Computed values

Formula, Symmetry, System, Method, Remark, Result
Y4MgAg, "P4/mmm, tetragonal", -, MACE-MPA-0 (machine-learned potential), without LO-TO splitting, highest phonon wavenumber at q = 0 (without LO–TO splitting) 194 cm-1
ZrTiAg, "P4/mmm, tetragonal", -, optB86b-vdW, -, electronic DOS in a window of about ±0.2 eV centered on the Fermi energy 0.680 states/eV per atom
CdZn3Se2Te2, "Cm, monoclinic", ε_biax = +1.2% in the (001) plane, DFT (r2SCAN), without LO-TO splitting, highest phonon wavenumber at q = 0 (without LO–TO splitting) 201 cm-1
MgLa2VO6, "R-3, rhombohedral", -, PBEsol+SOC, -, electronic DOS in a window of about ±0.2 eV centered on the Fermi energy 0.460 states/eV per atom; largest single-site spin moment (m_max) 0.902 μB; max. abs. orbital moment on a single atom 0.024 μB
KRbMg2P2, "P4mm, tetragonal", -, DFT (PBEsol), without LO-TO splitting, highest phonon wavenumber at q = 0 (without LO–TO splitting) 338 cm-1
BaIr2As2, I4/mmm, -, HISS, without LO-TO splitting, highest phonon wavenumber at q = 0 (without LO–TO splitting) 279 cm-1
LiInTe2, P-3m1, at 2 GPa, MACE-MPA-0 (machine-learned potential), without LO-TO splitting, highest phonon wavenumber at q = 0 (without LO–TO splitting) 230 cm-1
AgGa3As2Se2, "P-4m2, tetragonal", ε_biax = +2.4% in the (110) plane, CAM-B3LYP, -, calculated VBM–CBM gap 3.04 eV
TiAg5, "P4/mmm, tetragonal", -, EAM (force field), -, V/N 17.3 Å³/atom
Ca4GeSe5, "I4, tetragonal", -, AM05, doubtful, CBM effective mass 0.42 m0
K2BaW2O8, "R-3m, rhombohedral", -, HISS, doubtful, direction-averaged hole mass mh (harmonic mean) 4.200 m0
CuGeAsTe, "R3m, rhombohedral", -, hybrid DFT (HSE06), -, calculated VBM–CBM gap 0.00 eV